Calculated properties

Cu (111), bare, reaction RuO4 → RuO3* + O* at a full inhibitor layer of acetylacetone (enol) (bound by Hacac → C5H7O2* + ½ H2; 2.7 per nm²), less one molecule per cell,, 1.48 nm² cell, gas at 10 Pa by transition-state theory on optB88-vdW//r2SCAN+rVV10 (remark: not checked against measurements; with estimated vibrations) => Arrhenius Ea of the reaction from the adsorbed state at 250 °C 0.73 eV, base-10 logarithm of the unimolecular rate constant from the adsorbed state in s⁻¹ at 250 °C 6.2, log10 of the reverse rate constant in s⁻¹ at 250 °C 11.9, log10(forward TOF / s⁻¹) at 250 °C, without the back reaction 4.2
an extra Mg atom in amorphous TaN, relaxed from the largest voids, mean over sites by PBEsol on r2SCAN geometries (remark: not checked against measurements; a learned potential made the glass; the glass settled further at some sites) => solution energy relative to bulk Mg 0.06 eV
hydroxylated α-Al2O3(0001) termination with 15.3 μ-OH/nm², surface O atom (bonded to H and Al, and to Mo of the adsorbate; donating an H bond to O; 0.5 Å above the adsorbate-free surface's top heavy atom) beside intact adsorbed MoF6, coverage 0.73 per nm² by PBEsol ΔSCF on r2SCAN+rVV10 geometries (remark: its lab check passed, but had no case like this; a bond of the surface opens; less sure, as electrons probably drifted into a level that the hole pulls down) => BE(O 1s) relative to E_vac of the surface prior to adsorption (single-line experimental calibration) 536.29 eV, ΔEB(O 1s) relative to the substrate line 1.95 eV
W (110), bare, reaction Ru(tmm)(CO)3 → Ru(tmm)(CO)3* (between the inhibitors; Ru(tmm)(CO)3 = tricarbonyl(trimethylenemethane)ruthenium) at a full inhibitor layer of butanal (bound by butanal → C4H7O* + ½ H2; 4.0 per nm²), less one molecule per cell,, 1.48 nm² cell by rev-vdW-DF2//r2SCAN+rVV10 (remark: not checked against measurements; the inhibitors move aside, over an unknown barrier; the top may be a constrained point on the way into the layer) => TS energy relative to separated reactants 0.56 eV, activation barrier relative to the adsorbed state 1.29 eV